Calculations on GeO₆Ti₂ [#72] with r2SCAN yield an energy of formation of -2.71 eV/atom.
With r2SCAN, we obtain for MgAgAs-type LuNiSb an energy of formation of -0.95 eV/atom.
Calculations on Cu₄GaZn₃ [#123] with r2SCAN yield an energy of formation of -0.10 eV/atom.
Calculations on Co₈Ge [#139] with PBEsol yield an energy of formation of -0.05 eV/atom.